r2SCAN run on CaMg2AgIn4 [R-3m] finished: density of states at the Fermi energy = 0.43 per eV per atom
r2SCAN run on Cr1 Pt5 V4 [P4/mmm] (remark: metallic, and in good metals electrons carry most of the heat) finished: B/G ratio = 1.62, longitudinal wave velocity = 5.25 km/s, transverse speed of sound = 3.05 km/s, mean sound speed = 3.39 km/s, characteristic Debye temperature Θ = 416 K, minimum lattice thermal conductivity = 1.1 W/(m·K)
r²SCAN+rVV10 run on C12H8Br2MnN4 [Pnnm] finished: maximum integrated spin magnetization within an atomic sphere = 4.22 μ_B, energy by which the best altermagnetic configuration is favored over the best non-altermagnetic one = -5.2 meV per magnetic atom
r2SCAN run on Ca1 Rh1 Zr1 [P4/nmm] finished: E_form = -0.51 eV atom⁻¹
r2SCAN run on Ho1 O6 Sb1 Sr2 [P2_1/c] finished: electron density-of-states effective mass = 0.42 m₀, 300 K effective density of conduction-band states NC = 6.8e+18 per cm³, energy distance from the lowest conduction band to the next = 0.23 eV, hole mass = 7.0 m₀, hole density-of-states effective mass = 15 m₀, NV (300 K) = 1.4e+21 per cm³
r2SCAN run on Al6 Au1 Dy2 Si4 [R-3m] finished: 3p orbital population per Si atom (occupied states) = 3.2, occupied Si 3p band center relative to the Fermi level = -3.49 eV
r2SCAN run on Ca2MgPd3Ga4 [P-4m2] finished: Drude plasma energy ħΩ_p = 5.36 eV, rms electron group velocity at EF = 6.58 ×10⁵ m/s, bulk resistivity × electron mean free path = 11.6 ×10⁻¹⁶ Ω m², smallest intraband plasma frequency = 3.54 eV, ωp,max = 6.07 eV, product of bulk resistivity and mean free path (ρ0λ) along the optimal axis = 9.08 ×10⁻¹⁶ Ω m²
r2SCAN run on Ba2 Cu2 La1 O8 Ta1 [P4/mmm] finished: conduction-band effective mass = 0.98 m₀